When a surface Ga atom (bonded to 3 As; 0.7 Å below the surface's top heavy atom; one of 6 alike) of bare GaAs (110) substrate is calculated with r2SCAN+rVV10, the d_min(Ga–As) is 2.41 angstrom and the d_max(Ga–As) is 2.42 angstrom.